{"formula": "Bi2Mg10Te7", "sg": "Imm2", "xc": "r²SCAN+rVV10", "average volume per atom [Å^3/atom]": 32.8}
{"formula": "BeS2Zn", "sg": "P41212", "xc": "r2SCAN", "average volume per atom [Å^3/atom]": 17.6}
{"formula": "AcBr4Ca2P", "sg": "P3m1", "xc": "r2SCAN", "density [g/cm³]": 4.01, "ΔE vs. competing phases [meV per atom]": 44, "cohesive energy (E_coh) [eV atom⁻¹]": 4.18}
{"formula": "(012)-oriented F6N2O7S3 surface", "sg": "P1", "xc": "r²SCAN+rVV10", "γ_surf [J m⁻²]": 0.11}
{"formula": "B7O2N5F2", "sg": "P21", "xc": "r²SCAN+rVV10", "ΔE vs. competing phases [meV per atom]": 24}
{"formula": "(111)-oriented cubic antiperovskite NNi3Zn surface", "case": "non-spin-polarized", "xc": "PBEsol", "γ_surf [J m⁻²]": 1.89}
{"formula": "(01-12)-oriented ClN2NdSr2 surface", "sg": "P-3m1", "xc": "r²SCAN+rVV10", "remark": "4f levels left out", "ionisation potential from a semi-local functional [eV]": 3.00, "semilocal EA [eV]": 1.68}
{"formula": "O5Ti4", "sg": "Im-3m", "xc": "r2SCAN", "average volume per atom [Å^3/atom]": 10.2}
{"formula": "Mg8Zn8Sn7Ge9AsN31", "sg": "P1", "case": "(101) surface", "xc": "r2SCAN", "remark": "may be polar", "γ_surf [J m⁻²]": 1.60}
{"formula": "SrCa2Al6C6", "sg": "P-31m", "xc": "r2SCAN", "net spin moment [μB/atom]": 0.00}
{"formula": "CaNiO3", "sg": "Pnma", "xc": "r2SCAN", "heat of formation [eV atom⁻¹]": -1.83}
{"formula": "Au2Mn2OS3", "sg": "P-6m2", "xc": "r2SCAN", "G [GPa]": 22, "Young's modulus [GPa]": 60}
{"formula": "(211)-oriented BCa2Rh6 surface", "sg": "Fm-3m", "xc": "PBEsol", "γ_surf [J m⁻²]": 1.89}
{"formula": "B4Sc3Si", "sg": "Pmmm", "xc": "r2SCAN", "average volume per atom [Å^3/atom]": 11.7}
{"formula": "GeMgO6Y2", "sg": "R3", "xc": "G0W0 from r²SCAN", "theoretical fundamental band gap from G₀W₀ [eV]": 7.33}
{"formula": "Sr29La2O32", "sg": "Cmmm", "xc": "r2SCAN", "bulk modulus [GPa]": 92}
{"formula": "strontium manganese trioxide (SrMnO3)", "sg": "Pm-3m", "case": "v(O)^{0}, O-rich conditions", "xc": "r2SCAN", "energy of formation [eV]": 2.45}
{"formula": "cubic lanthanum dihydride", "xc": "r2SCAN", "density [g/cm³]": 5.15, "cohesive energy (E_coh) [eV atom⁻¹]": 3.60, "N(EF) [per eV per atom]": 0.304, "experimental value": "density 5.14 g/cm³ (fcc)"}
{"formula": "brannerite-type ZnV2O6", "sg": "C2/m", "xc": "r2SCAN", "Wulff-shape surface energy Σγ_hkl A_hkl/ΣA_hkl [J m⁻²]": 0.60, "largest {hkl} Wulff area fraction [%]": 31, "Wulff shape flatness": 1.15, "equilibrium crystal shape (ECS) elongation": 1.17, "Wadell sphericity of the Wulff polyhedron": 0.88, "formation energy of a 5-nanometer particle [eV atom⁻¹]": -2.273}
{"formula": "Sr23ThPoTe7O48", "sg": "P-1", "xc": "r²SCANh", "average volume per atom [Å^3/atom]": 15.0}
{"formula": "(100)-oriented F2Ga3O6Sb surface", "sg": "Cmmm", "xc": "r²SCAN+rVV10", "remark": "about 0.3 eV more on a face of like energy", "ionisation potential from a semi-local functional [eV]": 8.28, "semilocal EA [eV]": 5.97}
{"formula": "Bi2O4Pb2Se", "sg": "I4/mmm", "case": "orbitals: Bi O Pb Se", "xc": "r²SCAN+rVV10", "exfoliation energy normalised by in-plane area [meV Å⁻²]": 24.8, "Bi s contribution to the monolayer valence band maximum [%]": 0.00, "Bi p-orbital character of the VBM in the freestanding monolayer [%]": 0.00, "O s contribution to the monolayer valence band maximum [%]": 0.00, "O p-orbital character of the VBM in the freestanding monolayer [%]": 0.00, "Pb s contribution to the monolayer valence band maximum [%]": 0.00}
{"formula": "monoclinic digallium trisulfide", "xc": "a fit to the RPA's screening (on r²SCAN's bands)", "screening parameter [Å⁻¹]": 1.25}
{"formula": "CdFe16Ge7O32", "sg": "Cm", "xc": "r²SCAN+U", "heat of formation [eV atom⁻¹]": -1.69}